Calculated properties

formula  space group  theory  remark  magnetization M [Bohr magnetons per atom]
Pu2RuCd  No. 123  PBE  -  1.12
Mn3Ni8Cu2Ga3  No. 47  r2SCAN  -  0.90
Cs2In3Br9  No. 150  r2SCAN+rVV10  -  0.00
RbKTbNbO5  No. 129  r2SCAN  4f moments left out  0.00
Sr2La2NiAlO8  No. 65  r2SCAN+U  -  0.00
Y2ScH3Te3  No. 189  r2SCAN+rVV10  -  0.00
BaPd2AuSb  No. 129  r2SCAN  -  0.00
Lu5Ir3  No. 193  r2SCAN  -  0.00
Ac3Au3As4  I-43d  r2SCAN+rVV10  -  0.00
silver(I) perrhenate  No. 12  r2SCAN  -  0.00
Li2CuHfO4  No. 44  r2SCAN  -  0.00
Nd2BC  No. 12  r2SCAN+rVV10  4f moments left out  0.00
LiCdVF6  No. 163  r2SCAN+rVV10  the magnetic order is undecided  0.22
Li5InO4  No. 5  r2SCAN  -  0.00
Cs2PbVI6  No. 14  PBE  -  0.30
Cs2AgBiCl6 double perovskite  Fm-3m  PBE  -  0.00